Crystal  Space group  System  Method  Remark  Result
Ta2NiMg2O8  C2/c  -  r²SCAN+U  without LO-TO splitting  top optical phonon 865 cm⁻¹
CuHf3Si3(113) surface  C2/m  -  DFT (r2SCAN)  -  work function 4.38 eV
AlIn2P3  Imm2  -  hybrid DFT (HSE06)  -  calculated band gap 2.14 eV
CsTlSiS3  C2/m  -  r²SCAN+rVV10  -  electrons' distance to the next band at their edge 1.13 eV; holes' least distance to the next band, among the states near their edge 0.14 eV; hole mass in the lightest direction 0.76 mₑ; hole mass in the heaviest direction 5.06 mₑ; distance from the holes' edge to the other spin's 0.00 eV; holes' distance to the next band at their edge 0.31 eV
InTiHfN  P-3m1  -  DFT (r2SCAN)  -  shear modulus 100 GPa; Young's modulus 246 GPa
IST (In3SbTe2)  Immm  -  Meep, on r²SCAN+rVV10  -  wire-grid extinction ratio at 248 nm 20.5 dB; wire-grid transmittance at 248 nm 46 %
Be2Co3Lu(21-31) surface  P6/mmm  -  DFT (r2SCAN)  -  work function 4.01 eV
HgGa4Sb4Te  R3m  -  r²SCAN+rVV10  -  energy of formation -0.19 eV per atom
PdRb2P2  Cmcm  -  ensemble Monte Carlo (on r²SCAN's valleys corrected by HSE06)  with couplings borrowed from higher states, still rising where the simulation ends  maximum drift velocity of electrons 0.40 10⁷ cm/s
BaBS3(112) surface  P1  another cut of the same face  DFT (r2SCAN)  -  surface energy 0.30 J/m²
Be2Ge2Sb3P  C2  -  HSEsol  -  calculated least direct gap 0.93 eV; density 5.17 g/cm³; energy above competing phases 47 meV/atom
RhFe7  Im-3m  -  DFT (r2SCAN)  -  energy of formation -0.07 eV per atom